- 1,3-cyclohexadiene adsorbed on α-cristobalite SiO2(101) with 4.9 single silanols per nm², molecular adsorption, coverage 0.61 nm⁻²: r2SCAN+rVV10 minimum nonbonded C(ads)···H(surf) distance 2.16 Å